DFT results

1. trigonal NaPdO6I (space group P312): DFT (PBEsol) K0 59 GPa
2. LiBS2 (space group I-42d): MACE-MPA-0 (machine-learned potential) K0 80 GPa
3. Mg2SeS (space group P-4m2): r2SCAN meta-GGA K0 55 GPa
4. Pb3SSe2 (space group C2/m): MACE-MPA-0 (machine-learned potential) K0 45 GPa